First-principles data

B1 NaCl(210) surface, NaCl-terminated, with NaCl beneath, from the bulk band edges
functional: r2SCAN meta-GGA
ionization energy: 7.0 eV
expt.: NaCl (Fm-3m): ionisation energy 8.54 eV (photoelectric threshold)

tetragonal ordered In$_{0.5}$Al$_{0.5}$P (space group No. 122), neutral aluminum-site vacancy, Al-rich
functional: r2SCAN meta-GGA
remark: ends as P on Al's site beside a vacancy of P
unrelaxed formation energy: 5.50 eV
change of net moment: 1 μB

tetragonal MnTi$_{2}$O$_{4}$(001) surface (space group No. 88), terminated by a half layer of Mn, with 2 O beneath, from the bulk band edges
functional: r2SCAN+U
ionization energy: 4.1 eV

Na2Cr2O7 (space group P-1), (101) surface, ending in O over NaO2, from the bulk band edges
functional: r2SCAN meta-GGA
electron affinity: 4.9 eV

Zn2TeSe (space group P3m1), Te on Se's site, in the growth that favours it most
functional: r2SCAN+rVV10 with HSE06 band edges
formation energy with Fermi level in mid gap: -0.08 eV

BiCuOTe (space group P4/nmm), neutral Cu vacancy, Cu-rich
functional: r2SCAN meta-GGA
unrelaxed formation energy: -0.16 eV

La3Ni2O7 (space group Cmcm)
functional: r2SCAN+U
magnetisation: 0.23 T
spin polarisation at Fermi level: 100 %

tetragonal NbO$_{2}$(001) surface (space group No. 141), NbO$_{2}$-terminated, with NbO$_{2}$ beneath
functional: r2SCAN meta-GGA
surface energy: 0.9 J/m2

orthorhombic BaSrCu$_{2}$O$_{4}$(110) surface (space group No. 38), BaSrCu$_{2}$O$_{4}$-terminated, with BaSrCu$_{2}$O$_{4}$ beneath
functional: r2SCAN meta-GGA
outer atoms move out from slab middle (Cu): -0.18 Å
outer atoms move out from slab middle (Sr): -0.24 Å
outer atoms move out from slab middle (Ba): 0.12 Å

tetragonal Ag$_{3}$Ga$_{2}$AlSe$_{6}$(105) surface (space group No. 82), Ag-terminated, with Se, Ag, GaSe, Se, GaSe, Ag, Se, Ag and AlSe beneath, from the bulk band edges
functional: HSE06 hybrid DFT
electron affinity: 4.4 eV

4H-SiC (space group No. 186), scandium substituting for silicon next to a silicon-site vacancy
functional: HSE06 hybrid DFT
remark: Sc_Si–v_Si(0) can rearrange into a lower defect; the host may rearrange around Sc_Si–v_Si(0); Sc_Si–v_Si can rearrange into a lower defect; v_Si can rearrange into a lower defect
binding energy (positive if they attract) (Sc_Si(0) + v_Si(0) → Sc_Si–v_Si(0)): 0.94 eV

cubic Na$_{8}$GeAs$_{4}$ (space group No. 227)
functional: r2SCAN with HSE06 band edges
p type limit above valence band: -0.01 eV
n type limit below conduction band: -0.78 eV

tetragonal Mg$_{4}$Ag$_{3}$(001) surface (space group No. 139), Mg-terminated, with Ag beneath
functional: r2SCAN meta-GGA
outer atoms move out from slab middle (Mg): -0.07 Å

Bi4Ta2O11 (space group P-1), interstitial Ta
functional: r2SCAN with HSE06 band edges
remark: further charges may be stable
transition level above valence band (+5/+4): 2.46 eV
transition level below conduction band (+5/+4): 1.59 eV
transition level above valence band (+4/+3): 2.53 eV
transition level below conduction band (+4/+3): 1.52 eV
transition level above valence band (+3/+1): 3.15 eV
transition level below conduction band (+3/+1): 0.91 eV

Fe10Si (space group C2/m), (010) surface, ending in Fe10Si over Fe10Si
functional: r2SCAN meta-GGA
surface energy: 2.5 J/m2

PbZrF6 (space group Cmme), (001) surface, ending in Pb over 4 F
functional: r2SCAN meta-GGA
tensile surface stress averaged over directions: 0.7 N/m